| Compound | Symmetry | Functional | Remark | E_form [eV atom⁻¹] |
|---|---|---|---|---|
| Rb2Pt intermetallic | Fm-3m | RPA@r²SCAN | - | -0.05 |
| Sr2GaSi3 (strontium gallium silicide) | Pmm2 | rev-vdW-DF2 | doubtful: it includes the strain energy of another functional's geometry | -0.43 |